Calculated properties

According to HISS, Co on C's site in C (Fd-3m) (net spin 0 μB at charge +1 and 1 μB at charge 0) (remark: such values missed their lab check) has a PL FWHM (0 K, electron capture, initial charge +1) of 0.26 eV and a full width at half maximum of the emission band at 0 K for hole capture at charge 0 of 0.28 eV.
According to harmonic transition-state theory on rev-vdW-DF2, H2* dissociation to 2 H* on NiAl(110) (Al/Ni termination, 4.3 N(CH3)2/nm² precoverage) (slab area 0.94 × 10⁻¹⁴ cm² per cell) (remark: this method missed its lab check on clean surfaces' barriers; the barrier may be far too high, as the path may not begin at the reactant's lowest pose) has a log10 of the forward rate constant in s⁻¹ at 200 °C of 7.3, a log10 of the forward rate constant in s⁻¹ at 300 °C of 7.8, a log10 of the forward rate constant in s⁻¹ at 400 °C of 8.1 and a common logarithm of the rate constant of the back reaction in s⁻¹ per site, at 300 °C and unit coverages of 4.3.
At the optB88-vdW//rev-vdW-DF2 level, the reaction Rh(CH2CHCHCH2)(Cp)* → Rh(Cp)* + CH2CHCHCH2* on Rh(100) (remark: the same calculation in rev-vdW-DF2 missed its lab check; it probably has a faster way to split) shows a transition-state level on the energy profile, with the gas-phase reactant as zero of -3.17 eV.
According to r2SCAN, an O atom (bonded to 3 Ga and 1 Zn; 3.58 Å from the defect) at interstitial H (charge +1; as a hydroxyl; nearest metals Ga at 2.3 Å, In at 2.6 Å, Ga at 2.8 Å, Ga at 2.8 Å and Ga at 2.9 Å) in amorphous phase of In-Ga-Zn-O with 1:2:1 cation stoichiometry (remark: such values missed their lab check; a learned potential made the glass) has an electric quadrupole coupling constant C_Q of the O-17 nucleus of 3.11 MHz and a η (EFG) of 0.74.
According to r2SCAN+rVV10, the band of the Al-O stretch of O bonded to Al and two Zn (mixed with the skeletal bend at Zn bonded to four O; one mode per cell) at the reacting site before the step O-AlCl2* + H2O → O-AlCl(OH)* + HCl (earlier: AlCl3 monomer binds at O-H and loses Cl as HCl) on a-InGaZnO4 with 6.9 surface OH sites per nm² (computational cell 1.2 nm² in area) (remark: such values missed their lab check in r2SCAN+rVV10; one small patch, and a learned potential made the glass) has a vibrational frequency in the harmonic approximation of 842 1/cm and an ω_harm (D in place of H) of 847 1/cm.
According to HSE06-D3(BJ)//r2SCAN+rVV10, the reaction O-H* + InMe3 → O-InMe2* + CH4 (first ligand exchange) on hydroxylated bixbyite Y2O3(111), OH_br density = 3.1 nm⁻² (br = bridging) (slab model with a 1.94 nm² lateral cell) (remark: not checked against measurements) has an E_ads before reaction (negative = bound) of -2.07 eV, an overall reaction energy, from separated reactants to separated products of -1.64 eV, an E_rxn with the gaseous product still adsorbed, relative to the separated reactants of -1.89 eV and an energy of desorption of the gaseous product of 0.25 eV.
At the DD-r2SCAN level, the Ca_Ga-B_Ga complex in wurtzite GaN (No. 186) (spin magnetic moments of 2 and 1 μB in charge states +1 and 0, respectively) (remark: the same atoms are lower as another defect) shows a generalized coordinate change ΔQ, charge states +1/0 of 1.93 amu^½ Å and a peak atomic displacement for the +1/0 charge-state pair of 0.14 Å.
According to CCSD(T)//ωB97X-D3(BJ), the gas-phase dissociation AlMe(dmae) → AlMe + dmae (dmae: 2-dimethylaminoethoxo) (remark: not checked against measurements) has a bond strength (BDE, 0 K) of 4.16 eV.
According to r2SCAN+rVV10, a gain peak (mostly the O-H stretch of hydrogen-bonded OH bonded to Ru and Si) in the infrared difference spectrum (after less before, reacting groups only, field normal to the surface, 20 cm-1 line width) of the step O-Ru(C5H5)(CO)2* + H2O → O-Ru(OH)(CO)2* + CpH (earlier: RuCpEt(CO)2 binds at O-H and loses Et as C2H6) on α-cristobalite SiO2(101) with 4.9 single silanols per nm² (1.6 nm² cell) (remark: such values missed their lab check in r2SCAN+rVV10; the product may have lower forms) has a vibrational frequency in the harmonic approximation of 3594 1/cm.
According to DD-r2SCAN, Cu on Si's site in zinc-blende SiGe (F-43m) (an ordered alloy, net spin 1 μB at charge -2 and 0 μB at charge -3) has a transition level ε(3-/2-) measured from the VBM of 1.03 eV and a transition level ε(3-/2-) measured down from the CBM of 0.07 eV.
At the HSE06 on r2SCAN geometries level, an O atom (bonded to 1 In and 2 Ga; 3.19 Å from the defect) at an O vacancy holding one H (charge -1; as H on metal; the missing O was bonded to 3 Ga; nearest metals Ga at 1.6 Å, Ga at 1.8 Å, Ga at 2.5 Å, Ga at 3.4 Å and Ga at 3.6 Å) in In-Ga-O in the amorphous phase (In:Ga at. ratio 1:5) (remark: such values missed their lab check; a learned potential made the glass; metals trap two of the electrons, and in HSE06 such forms are almost never as stable as charge +1) shows an electric quadrupole coupling constant C_Q of the O-17 nucleus of 7.78 MHz.
According to r2SCAN+rVV10, an O atom (bonded to H and C, and to La of the surface; donating an H bond to O) of intact adsorbed MeOH on La2O3(0001) (hexagonal phase, clean surface) (adsorption density 0.83 nm⁻²) (remark: at best metastable, as a reacted form is lower) has an O-H bond distance of 1.00 Å, an O-C bond distance of 1.42 Å, an oxygen–lanthanum bond distance to the surface of 2.64 Å, a H···acceptor distance of the hydrogen bond donated to O of 1.66 Å and a Δz above the uppermost heavy atom of the adsorbate-free surface of 2.0 Å.
According to PBEsol, Sn diffusion along the (11-22)[1-100] symmetric tilt grain boundary in hcp Ru (remark: the same calculation in r2SCAN missed its lab check) has an activation energy for diffusion along [1-100] (including any defect formation energy) of 4.30 eV, an activation energy for diffusion along [11-2-3] (including any defect formation energy) of 3.84 eV, a minimum activation energy over directions, referenced to bulk diffusion of -1.22 eV and a lowest grain-boundary diffusion activation energy relative to bulk, including the segregation energy of -1.81 eV.
According to r2SCAN+rVV10, the reaction Ge-O + CH3OH → Ge-OCH3 + H-O of one molecule with one Ge-O bond in amorphous GeO2 (at one 1.77 Å bond picked for a low transition state, with the attacked Ge bonded to 4 O, and the leaving O to 2 Ge at an angle of 124° to the bond, with the molecule beside it, before it reacts) (remark: a learned potential made the glass; other bonds change too) has an interatomic distance from the attacked Ge center to the leaving-group O of 1.77 Å, a Ge–O distance (attacked atom to the molecule's O) of 4.78 Å, a distance d(O–H) between the molecule's O and the H being transferred of 0.99 Å and a distance between the leaving-group oxygen and the transferring hydrogen of 4.48 Å.
At the r2SCAN+rVV10 level, antipolar orthorhombic Pbca Hf0.5Zr0.5O2 with a scandium cation fraction of 12.5% and a compensating oxygen-vacancy concentration of 3.12% of O sites (film constrained in plane to the (111) net of the polar phase, biaxially strained by +2%, own lowest-energy orientation, alloy modeled by one Hf14Zr14Sc4O62 SQS) shows an effective coordination number around O of 3.4 and an average first-shell bond length of O of 2.144 Å.
At the r2SCAN ΔSCF on r2SCAN+rVV10 geometries level, an N atom (in a molecule with no bond to the surface; bonded to N and C; accepting an H bond from O) of intact adsorbed benzotriazole on dimerized Si(100) (2×1) fully covered by OH/H pairs, one per dimer, with the OH groups in line along one side of the row (adsorption density 0.85 nm⁻²) (remark: its lab check passed, but had no case like this; the surface is metastable, as it has a lower form; less sure, as electrons probably drifted into a level that the hole pulls down) shows a N 1s BE (vs. E_vac of the adsorbate-free surface, one-point calibration to experiment) of 404.90 eV.